formula & symmetry & method & result \\
\hline
E-type Eu$_{2}$Si$_{2}$O$_{7}$ & No. 62 & r2SCAN & mean Bader basin volume (Eu) 15.2 Å³; mean Bader basin volume (Si) 2.8 Å³; mean Bader basin volume (O) 16.0 Å³ \\
SrRhBi & No. 62 & r²SCAN+rVV10 & mean Bader basin volume (Sr) 18.9 Å³; mean Bader basin volume (Rh) 25.7 Å³; mean Bader basin volume (Bi) 29.6 Å³ \\
KSnO(PO4) & Pna21 & r2SCAN & mean Bader basin volume (K) 20.2 Å³; mean Bader basin volume (Sn) 9.8 Å³; mean Bader basin volume (P) 2.8 Å³; mean Bader basin volume (O) 16.0 Å³ \\
AgSiF₅ & C2/c, #15 & r2SCAN & mean Bader basin volume (Ag) 19.4 Å³; mean Bader basin volume (Si) 2.3 Å³; mean Bader basin volume (F) 13.3 Å³ \\
C$_{7}$H$_{4}$N$_{2}$O$_{2}$ & No. 19 & r²SCAN+rVV10 & mean Bader basin volume (C) 11.4 Å³; mean Bader basin volume (H) 5.7 Å³; mean Bader basin volume (O) 15.4 Å³; mean Bader basin volume (N) 11.9 Å³ \\
Co$_{3}$Ni$_{4}$Pt$_{2}$ & No. 12 & r2SCAN & mean Bader basin volume (Co) 10.3 Å³; mean Bader basin volume (Ni) 10.5 Å³; mean Bader basin volume (Pt) 16.9 Å³ \\
Pd$_{4}$Au$_{5}$Ga & No. 12 & r2SCAN & mean Bader basin volume (Pd) 15.5 Å³; mean Bader basin volume (Au) 17.6 Å³; mean Bader basin volume (Ga) 11.8 Å³ \\
Y6As3TeSe2 & C2/m & r²SCAN+rVV10 & mean Bader basin volume (Y) 16.0 Å³; mean Bader basin volume (As) 33.2 Å³; mean Bader basin volume (Te) 38.2 Å³; mean Bader basin volume (Se) 33.2 Å³ \\
Rh2AuIn2 & P4/mbm & r2SCAN & mean Bader basin volume (Rh) 17.7 Å³; mean Bader basin volume (Au) 21.5 Å³; mean Bader basin volume (In) 15.5 Å³ \\
NiCo$_{2}$Se$_{4}$ & No. 227 & r2SCAN & mean Bader basin volume (Ni) 13.9 Å³; mean Bader basin volume (Co) 10.2 Å³; mean Bader basin volume (Se) 21.1 Å³ \\
TlZnAlF6 & Imma & r2SCAN & mean Bader basin volume (Tl) 32.3 Å³; mean Bader basin volume (Zn) 8.4 Å³; mean Bader basin volume (Al) 3.0 Å³; mean Bader basin volume (F) 13.7 Å³ \\
Cs$_{2}$Cu$_{2}$Si$_{8}$O$_{19}$ & No. 11 & r²SCAN+U & mean Bader basin volume (Cs) 37.1 Å³; mean Bader basin volume (Cu) 14.6 Å³; mean Bader basin volume (Si) 2.8 Å³; mean Bader basin volume (O) 18.1 Å³ \\